DFT results

the free ion's multiplets run on TlTmTe2 in R-3m finished: free-ion μ_eff of the f ion at 300 K = 7.6 μB
the free ion's multiplets run on SrGd2O4 in Pnma finished: free-ion μ_eff of the f ion at 300 K = 7.9 μB
the free ion's multiplets run on samarium oxide fluoride (SmOF) in R-3m finished: free-ion μ_eff of the f ion at 300 K = 1.6 μB
the free ion's multiplets run on Ba3Er2O5Cl2 in I4/mmm finished: free-ion μ_eff of the f ion at 300 K = 9.6 μB